Calculated properties

1. tetragonal Ba2FeO3F (space group P4/nmm): r²SCAN+U heat of formation -2.9 eV per atom
2. monoclinic Y6Sn2TeSe3 (space group C2/m): r²SCAN+rVV10 Y 4d projected DOS at the Fermi level (states/eV per Y atom) 0.47, Sn 5s projected DOS at the Fermi level (states/eV per Sn atom) 0.002, Sn 5p projected DOS at the Fermi level (states/eV per Sn atom) 0.16, Te 5s projected DOS at the Fermi level (states/eV per Te atom) 0.004, Te 5p projected DOS at the Fermi level (states/eV per Te atom) 0.074, Se 4p projected DOS at the Fermi level (states/eV per Se atom) 0.053